1. MnPtF6 (R-3), +1% uniaxial strain along [11-20]: PET-OMat-S (machine-learned potential) maximum phonon frequency at Γ (simulation cell) 606.4 cm⁻¹, E_strain 0.106 meV/atom, uniaxial normal stress (compression negative) 0.243 GPa
2. ordered Sn₀.₂₅Si₀.₇₅ (#8): GFN1-xTB (tight binding) maximum phonon frequency at Γ (simulation cell) 458.6 cm⁻¹
3. Br₂Cl₄KNaTe (#5): PET-OMAD-S (machine-learned potential) maximum phonon frequency at Γ (simulation cell) 260.3 cm⁻¹, ΔH_mix relative to KNaTeBr₆ (P312) and KNaTeCl₆ (P312) -1.412 meV/atom
4. B₆Mo₂W (#166): PBEsol (remark: doubtful: the cells may differ in a second way, such as a distortion that only some of them made, so their differences needn't come from the stated change) maximum phonon frequency at Γ (simulation cell) 899.3 cm⁻¹